First-principles data

With SCAN, we obtain for BaPtCu4 (P-6m2) an average volume per atom of 17 Å^3/atom.